Calculated properties

Formula; Symmetry; Case; Functional; Remark; Result
In-Ga-Zn oxide (amorphous, 10:1:1 metal atomic ratio); -; "metal with a share of the trapped electrons at an O vacancy holding one H (charge -1; with two electrons trapped on metals)"; DFT (r2SCAN); "such values missed their lab check, which had only other elements; a learned potential made the glass; most sites may ionize in a larger cell; some sites aren't minima in HSE06; some sites include a lasting rearrangement of the glass; most sites are probably less stable than at charge +1"; "mean magnitude of the ¹¹⁵In quadrupolar coupling constant C_Q over 33 sites where that atom is In 234 MHz; smallest absolute ¹¹⁵In quadrupole coupling constant C_Q among 33 sites where the atom is In 95 MHz; largest absolute ¹¹⁵In quadrupole coupling constant C_Q among 33 sites where the atom is In 481 MHz; standard deviation (1σ) of the magnitude of the ¹¹⁵In quadrupolar coupling constant C_Q over 33 In sites 86 MHz; mean magnitude of the ¹¹⁵In quadrupolar coupling constant C_Q over the 6 sites coordinated by 3 O 226 MHz; site-averaged ¹¹⁵In quadrupolar coupling magnitude abs(C_Q) over 4 sites bonded to 3 O and 1 H 187 MHz"
Si(110):H with a single H on every topmost Si atom; -; "O atom (in OH; bonded to H, and to Si of the surface; donating an H bond to O; one of 2 alike) of reacted H2O2 (split into 2 × OH (on Si)), coverage 0.80 per nm²"; r2SCAN on r2SCAN+rVV10 geometries; other products may be lower; "ground-state QTAIM charge of O -1.48 e; O Bader charge (core-hole state, incl. hole charge) -1.06 e; number of electrons gained by the adsorbate on core-hole formation from Bader analysis, which overestimates the charge transfer 0.26; peak-to-peak variation of the initial-state oxygen 1s shift among like atoms 0.20 eV"
hexagonal boron nitride; -; Va_B–C_N center, at the measured lattice, charge -1, spin 1/2, about C1 symmetry, nucleus: N with 3 B at 1.44 to 1.47 Å, 2.79 Å from the atom with the most spin; r2SCAN on HSE06 geometries; a lower, rearranged state exists; "¹⁴N quadrupole coupling constant e²qQ/h -0.59 MHz; spin-up minus spin-down electron count in the atom's Voronoi cell 0.031 electrons"
elementary step SiH3CH3* → CH3* + SiH3* over the Si termination of NbSi2(10-12) in the presence of preadsorbed bromine (6.5 atoms/nm²); -; 1.53 nm² cell; RPBE//rev-vdW-DF2; "the surface itself rearranges; an adsorbed state may be short-lived; the layer rearranges into a higher form than its reference, and a lower one may exist; the reactant is unbound in this method, so this means little"; intrinsic activation energy of the surface step, from the adsorbed reactant 2.41 eV
elemental ruthenium; P63/mmc; ordered alloy with chromium at a site fraction x = 1/16 on the ruthenium sublattice, neutral Ru15Cr cell of symmetry P-6m2, in tension along [0001], other stresses relaxed; DFT (PBEsol); -; "σ_true (tension, ε = 1%) 5.85 GPa; σ_true (tension, ε = 2.5%) 14.1 GPa; σ_true (tension, ε = 5%) 26.3 GPa; σ_true (tension, ε = 7.5%) 36.5 GPa; σ_true (tension, ε = 8.8%) 40.8 GPa; σ_true (tension, ε = 10%) 44.5 GPa"
α-cristobalite SiO2(101) with 4.9 single silanols per nm²; -; band of the O-H stretch of OH bonded to Hf and Si (one mode per cell) at the reacting site after the step O-HfBr3* + H2O → O-HfBr2(OH)* + HBr (earlier: HfBr4 binds at O-H and loses Br as HBr), 1.6 nm² cell; rev-vdW-DF2; "not checked against measurements; the product may have lower forms"; surface-normal component of the infrared intensity per cell 10 km/mol
surface reaction SiH3Cl* → SiH3* + Cl* over Si-terminated CoSi2(111) with a preadsorbed ethylcyclopentadienyl density of 3.4 per nm²; -; 1.49 nm² cell; RPBE//rev-vdW-DF2; "the layer has a lower arrangement that the search missed; no saddle, and the path may rise further; the reactant is unbound in this method, so this means little"; proposed-path barrier height above the adsorbed initial state 2.77 eV
the reaction Ti(CH3)Cl3* + SiI3* → Ti(CH3)Cl2* + SiClI3* on Si-terminated C49-TiSi2(021) (axes a < c < b); -; -; rev-vdW-DF2; "this method missed its lab check; an adsorbed state has a lower form, perhaps behind a barrier; the surface itself rearranges; an adsorbate has partly split; DFT didn't follow the whole path"; transition-state energy relative to the separately adsorbed reactants 0.69 eV
perovskite-type BaTiO3 in which calcium replaces 1 of the barium atoms and hafnium replaces 1 of the titanium atoms in 8 formula units; -; one quasi-random cell, stress-free, space group R3m, pseudocubic axes a ≤ b ≤ c, single domain at 0 K and fixed strain; DFT (LDA); "the same calculation in r2SCAN+rVV10 missed its lab check; the field probably drives it into or near another form; the cell is polar, so this may be a frozen ferroelectric's response"; "effective k value along c over ±1 MV/cm 107; polarization change ΔP from 0 to 1 MV/cm along the stiffer of the ±c directions 5.53 μC/cm2; electrostatic energy density stored under a c-axis field of 1 MV/cm in the stiffer sense 2.59 J/cm³; induced dipole moment per unit volume at 1 MV/cm along +c or −c, whichever is dielectrically softer 13.24 μC/cm2; stored energy density W at E = 1 MV/cm (E ∥ c, softer sense) 8.57 J/cm³"
hexagonal Al1 N1 Ti2; P63/mmc; MAX-phase structure, in tension along [2-1-10], other stresses relaxed; RPBE; "not checked against measurements; in r2SCAN an instability sets in before the peak"; nominal tensile strain at the stress maximum 25 %
F-modified Mo(110) (7.2 F nm⁻² added to the bare surface); -; recoil ejection of MoF from the surface, kick along the outward normal to the group MoF as a whole with ligands that it shared with its neighbours, which has 10 Mo-Mo, 1 Mo-F and 2 F-Mo bonds to the surface and whose Mo lies 1.40 Å below the highest atom, 0.84 nm² cell at 0 K, one trajectory after a recoil of 9.206 eV; r2SCAN molecular dynamics; -; "net potential-energy increase ΔEp after 158.82 fs 7.24 eV; net potential-energy increase ΔEp after 211.13 fs 7.64 eV; net potential-energy increase ΔEp after 279.78 fs 7.52 eV"
gaseous GaH3(OMe2); -; name: (dimethyl ether)trihydridogallium; binary-encounter-Bethe (BEB) theory on G0W0 levels//ωB97X-D3(BJ); not checked against measurements; electron energy at which the ionization cross section peaks 77 eV